With r2SCAN+D4, we obtain for Mg3CdB8 (space group P6/mmm) a density of states within about 0.4 eV of the Fermi energy of 0.200 states/eV per atom.
Calculations on Hf4S5Te3 (space group Pm) (+0.8% uniaxial strain along [100]) with LDA yield a density of states within about 0.4 eV of the Fermi energy of 0.164 states/eV per atom.
Calculations on Ca$_{6}$Mg$_{2}$Cu$_{3}$Ag (space group I4mm) with r2SCAN yield a density of states within about 0.4 eV of the Fermi energy of 0.694 states/eV per atom, a maximum phonon frequency at Γ (simulation cell) of 208.3 cm-1 and a mixing energy relative to Ca$_{3}$MgAg$_{2}$ and Ca$_{3}$MgCu$_{2}$ in the P4/mmm structure of 4.015 meV/atom.
With PBEsol, we obtain for TaTi$_{2}$N$_{3}$ (space group P6$_{3}$mc) (at the lattice parameters of TaW$_{2}$N$_{3}$) a density of states within about 0.4 eV of the Fermi energy of 0.618 states/eV per atom, a spin polarization P close to the Fermi level of -4.27 % and a maximum atom-resolved spin moment of 0.290 μ_B.
Calculations on MgSn$_{2}$BiAs (space group Cmc2$_{1}$) with LDA yield a density of states within about 0.4 eV of the Fermi energy of 0.353 states/eV per atom.
With rMS-RPBEl, we obtain for Ag$_{2}$CdSe$_{4}$ (space group I4$_{1}$/a) (remark: doubtful: the cell's symmetry or starting geometry may have kept it from a lower structure) a density of states within about 0.4 eV of the Fermi energy of 0.324 states/eV per atom.
With HSE06, we obtain for Al$_{4}$AsS$_{3}$ (space group I4/mmm) a density of states within about 0.4 eV of the Fermi energy of 0.283 states/eV per atom and a maximum phonon frequency at Γ (simulation cell) of 286.6 cm-1.
Calculations on La$_{3}$Y$_{3}$Bi$_{3}$TeSe$_{2}$ (space group Cm) with rVV10 yield a density of states within about 0.4 eV of the Fermi energy of 0.492 states/eV per atom.
Calculations on Al$_{3}$N$_{2}$As (space group P3m1) with rev-vdW-DF2 yield a density of states within about 0.4 eV of the Fermi energy of 0.181 states/eV per atom.
With HSE06, we obtain for Sb$_{3}$AlP$_{3}$As (space group Amm2) a density of states within about 0.4 eV of the Fermi energy of 0.233 states/eV per atom.
Calculations on hexagonal PtPb with MS-B86bl yield a density of states within about 0.4 eV of the Fermi energy of 0.458 states/eV per atom.
With AM05, we obtain for Sn5GeSi2C2 (space group Cm) a density of states within about 0.4 eV of the Fermi energy of 0.093 states/eV per atom and a mixing energy relative to Sn$_{5}$GeSi$_{4}$ and Sn$_{5}$GeC$_{4}$ in the Imm2 structure of 62.09 meV/atom.
With optB86b-vdW, we obtain for Ti8LiPtCu2 (space group C2/m) a density of states within about 0.4 eV of the Fermi energy of 0.820 states/eV per atom.
With r2SCAN+SOC, we obtain for SrP (space group C2/m) a density of states within about 0.4 eV of the Fermi energy of 0.587 states/eV per atom.
With HSE06, we obtain for Ta$_{6}$W$_{4}$CuRh (space group I4/mmm) a density of states within about 0.4 eV of the Fermi energy of 0.556 states/eV per atom, a maximum phonon frequency at Γ (simulation cell) of 213.9 cm-1 and a mixing energy relative to Ta$_{3}$W$_{2}$Cu and Ta$_{3}$W$_{2}$Rh in the P4/mmm structure of -5.713 meV/atom.
Calculations on La$_{3}$LuCu$_{4}$O$_{4}$ (space group I4mm) with r2SCAN yield a density of states within about 0.4 eV of the Fermi energy of 0.202 states/eV per atom.
With optB88-vdW, we obtain for La2Rh4NiPtB2 (space group I4/mmm) a density of states within about 0.4 eV of the Fermi energy of 0.248 states/eV per atom and a mixing energy relative to LaRh$_{2}$PtB and LaRh$_{2}$NiB in the P4/mmm structure of -1.399 meV/atom.
With PBEsol, we obtain for Ti$_{8}$Mo$_{2}$NiPt (space group I4/mmm) a density of states within about 0.4 eV of the Fermi energy of 1.279 states/eV per atom and a maximum phonon frequency at Γ (simulation cell) of 289.6 cm-1.
Calculations on Sn$_{2}$Ge$_{9}$C (space group P3m1) with HSE06 yield a density of states within about 0.4 eV of the Fermi energy of 0.079 states/eV per atom.
Calculations on Pt$_{2}$AgGa (space group P4/mmm) with HSE06 yield a density of states within about 0.4 eV of the Fermi energy of 0.186 states/eV per atom.
With r2SCAN, we obtain for In$_{3}$Cr$_{2}$NiO$_{6}$ (space group C2/m) (remark: not the ground state) a density of states within about 0.4 eV of the Fermi energy of 0.380 states/eV per atom, a spin polarization P close to the Fermi level of 92.67 %, a maximum phonon frequency at Γ (simulation cell) of 573.6 cm-1, a maximum atom-resolved spin moment of 2.445 μ_B and a mixing energy relative to InCrO$_{2}$ and InNiO$_{2}$ in the R$\bar{3}$m structure of -10.32 meV/atom.
Calculations on SrAuCuSi$_{2}$ (space group F222) with vdW-DF-cx yield a density of states within about 0.4 eV of the Fermi energy of 0.324 states/eV per atom.
With PBEsol, we obtain for Hf$_{2}$Ti$_{3}$NbN$_{6}$ (space group P$\bar{6}$m2) a density of states within about 0.4 eV of the Fermi energy of 0.329 states/eV per atom, a Hill-averaged shear modulus G$_{H}$ of 163.8 GPa, a Young's modulus (Voigt–Reuss–Hill average) of 413.7 GPa, an elastic stiffness constant C$_{11}$ of 553.9 GPa, an elastic stiffness constant C$_{12}$ of 166.6 GPa and an elastic stiffness constant C$_{13}$ of 139.3 GPa.
Calculations on Zr$_{2}$VCr (space group R$\bar{3}$m) (at the lattice parameters of Zr$_{2}$VMo) with PBEsol yield a density of states within about 0.4 eV of the Fermi energy of 1.405 states/eV per atom, a spin polarization P close to the Fermi level of -30.44 %, a maximum phonon frequency at Γ (simulation cell) of 198.3 cm-1 and a maximum atom-resolved spin moment of 2.051 μ_B.
Calculations on Sr4PtPd (space group P-1) with HSE06 yield a density of states within about 0.4 eV of the Fermi energy of 0.410 states/eV per atom.
Calculations on Au4Sn (space group I4/m) with r2SCAN-L yield a density of states within about 0.4 eV of the Fermi energy of 0.320 states/eV per atom.
Calculations on Mg$_{6}$Ga$_{3}$Si$_{2}$Ge (space group C2) (ε$_{biax}$ = -2.4% in the (001) plane) with BEEF-vdW yield a density of states within about 0.4 eV of the Fermi energy of 0.214 states/eV per atom, a strain energy per atom of 9.552 meV/atom and an average in-plane stress (tensile positive) of -3.200 GPa.
Calculations on Lu$_{4}$HfZrN$_{6}$ (space group C2/m) with PBEsol yield a density of states within about 0.4 eV of the Fermi energy of 0.174 states/eV per atom, a Hill-averaged shear modulus G$_{H}$ of 168.6 GPa, a Young's modulus (Voigt–Reuss–Hill average) of 401.7 GPa, a maximum phonon frequency at Γ (simulation cell) of 578.9 cm-1, a mixing energy relative to Lu$_{2}$HfN$_{3}$ and Lu$_{2}$ZrN$_{3}$ in the P$\bar{3}$m1 structure of -0.239 meV/atom and a Poisson's ratio from the Hill-averaged bulk and shear moduli of 0.191.
With HSE06, we obtain for LaPt$_{3}$Al$_{2}$ (space group P6/mmm) a density of states within about 0.4 eV of the Fermi energy of 0.352 states/eV per atom.
With SCAN+rVV10, we obtain for In$_{2}$Ge$_{2}$ScGaTe$_{6}$ (space group C2) a density of states within about 0.4 eV of the Fermi energy of 0.297 states/eV per atom.
With HSE06+D3(BJ), we obtain for ZrMo$_{3}$S$_{5}$Te$_{3}$ (space group P3m1) a density of states within about 0.4 eV of the Fermi energy of 0.147 states/eV per atom, a spin polarization P close to the Fermi level of 15.51 %, a Hill-averaged shear modulus G$_{H}$ of 40.35 GPa, a Young's modulus (Voigt–Reuss–Hill average) of 100.9 GPa, an elastic stiffness constant C$_{11}$ of 172.5 GPa and an elastic stiffness constant C$_{12}$ of 72.90 GPa.
With rVV10, we obtain for Co2InB2 (space group Cmmm) a density of states within about 0.4 eV of the Fermi energy of 0.524 states/eV per atom.